Calculations on Ca4SiO2 (space group C2/m) with r2SCAN yield a magnetic moment of 0.0 μB per atom. Calculations on CuS2 (space group C2/m, monoclinic) with the RPA on formation and cohesion (on r2SCAN's orbitals) yield a formation energy by the RPA of -0.14 eV per atom and a cohesive energy by the RPA of 3.05 eV per atom. Calculations on Sr3WP4 (space group C2/m, monoclinic) with r2SCAN yield a volume of 27 Å³ per atom. With r2SCAN+U+rVV10, we obtain for Bi2Fe2O5 (space group P-3, trigonal) a largest atomic moment of 3.90 μB, a magnetisation of 0.00 T, a size of the spin polarisation at Fermi level of 0.00 % and a lead of parallel spins over the best other order of -142 meV per magnetic atom.